Calculated properties

DFT (PBE) gives cubic BaSrZr2O6 (space group Fm-3m) (remark: doubtful: it includes the strain energy of another functional's geometry) an energy relative to the Amm2 order of 3.365 meV/atom.